First-principles data

* gaseous SOI2, name: diiodooxosulfur: binary-encounter-Bethe (BEB) theory on Hartree-Fock orbitals with an ωB97M-V threshold (remark: not checked against measurements) total electron-impact ionization cross section at 10 eV 0.0769 Å², total electron-impact ionization cross section at 12 eV 1.06 Å²
* InAlP2 (P-4m2) with Be on 6.25% of the In sites (6.8×10²⁰ cm⁻³), ordered alloy, periodic array of neutral dopants, at the undoped r2SCAN lattice, no spin-orbit coupling: r2SCAN (remark: not checked against measurements) theoretical band gap of the undoped host 1.919 eV
* amorphous In-Ga oxide (In:Ga = 3:1), H atom (neighbours In at 1.87 Å (which has 4 O), In at 2.18 Å (5 O), In at 2.19 Å (5 O); nearest O at 2.37 and 2.47 Å) at an O vacancy with one H 2.3 Å away (charge -1; as H on metal; the missing O was bonded to 3 In; the metals nearest to the vacant site are In at 1.3 Å, In at 2.0 Å, In at 2.5 Å, In at 3.7 Å and In at 3.8 Å): LAK on r2SCAN geometries (remark: such values missed their lab check, which had only other elements; a learned potential made the glass; the structure isn't a minimum in HSE06; it may ionize in a larger cell; metals trap two of the electrons, and in HSE06 such forms are almost never as stable as charge +1) quadrupole coupling C_Q of ²H 0.031 MHz, field-gradient asymmetry η 0.50
* hexagonal BN, C(N)–B(N), at the measured lattice, charge 0, spin 1/2, about C1 symmetry, nucleus: B with 1 N at 1.38 Å, 1 C at 1.50 Å and 1 B at 1.59 Å, 1.59 Å from the atom with the most spin: r2SCAN on HSE06 geometries (remark: in a test radical the isotropic part was over 25% off the all-electron value) isotropic ¹¹B hyperfine coupling a 19.5 MHz, axial ¹¹B hyperfine coupling b (A∥ = a + 2b) 10.5 MHz
* complex of TaH2Br3 with AlH2Br formed when TaHBr4 and AlH3 exchange ligands in the gas phase, singlet spin state: PW6B95-D3(BJ)//ωB97X-D3(BJ) (remark: not checked against measurements) enthalpy at 298 K relative to the separated reactants -164.5 kJ/mol
* clean m-WO3(001), etch step CCl4(g) → CCl3 (near the surface, with no covalent bond to it) + Cl (on 1 W), where the CCl3 is held as a cation (CCl4 breaking its C-Cl bond), surface area of 1.08 nm² per cell: transition-state theory on HSE06-D3(BJ)//r2SCAN+rVV10 (remark: not checked against measurements; the saddle may be that of another motion) log10 of the rate of crossing the barrier in s⁻¹ (from the gas at 1 Torr, per free site, 25 °C) -15.9, log10 of the rate of crossing the barrier in s⁻¹ (from the gas at 1 Torr, per free site, 250 °C) -8.2, log10 of the rate of crossing the barrier in s⁻¹ (from the gas at 1 Torr, per free site, 600 °C) -4.0, log10 of the rate constant of crossing the barrier in s⁻¹ (from the adsorbed state, 25 °C) -13.9, log10 of the rate constant of crossing the barrier in s⁻¹ (from the adsorbed state, 250 °C) -2.4, log10 of the rate constant of crossing the barrier in s⁻¹ (from the adsorbed state, 600 °C) 3.7
* wurtzite GaN [P63mc], Fe(Ga)–Ca(Ga), charge -1, spin 5/2, about Cs symmetry, nucleus: Ga with 4 N at 1.94 to 1.95 Å, 3.15 Å from the atom with the most spin, mean of 2 alike: DD-PBE0 on HSE06 geometries quadrupole coupling eQVzz/h of ⁶⁹Ga -1.50 MHz, net spin on the atom (in its Voronoi cell) 0.009 electrons
* amorphous indium gallium zinc oxide with an atomic ratio of In:Ga:Zn = 2:3:1, Ga atom (bonded to 5 O; to 6 O without the defect; 2.70 Å from the defect) at interstitial H (charge -1; as a hydroxyl; nearest metals Ga at 2.4 Å, Ga at 2.5 Å, In at 2.6 Å, Ga at 2.7 Å and In at 2.9 Å): r2SCAN (remark: not checked against measurements; a learned potential made the glass; it may ionize in a larger cell; metals trap two of the electrons, and in HSE06 such forms are almost never as stable as charge +1; without the cell's charged background, about 0.2 eV higher per unit of positive charge; with the core hole its sign may differ) initial-state Ga 1s binding-energy shift (relative to its element's mean in the defect-free film) 0.11 eV, initial-state Ga 1s binding-energy shift (relative to the same atom without the defect) 0.26 eV